{"formula": "interstitial N at the Σ3 (111)[1-10] symmetric tilt grain boundary in CsCl-type RhAl", "case": "one solute atom per 0.61 nm²", "xc": "PBEsol", "remark": "not checked against measurements", "segregation energy from an interstitial site in bulk RhAl (negative if bound) (most stable site) [eV]": -1.26}
{"formula": "RhAl(110) / SiO2(0001) α-quartz (O-terminated) coincidence interface containing interstitial N", "case": "most stable interstitial site, one solute atom per 1.25 nm², matched at 10:6 surface cells, rotated by 0°, SiO2 strained by 0.9% and -1.1%", "xc": "r²SCAN", "remark": "not checked against measurements; an idealized interface, with no sites tried inside the SiO2; the partner has distorted", "segregation energy from an interstitial site in bulk RhAl (negative if bound) [eV]": -3.23}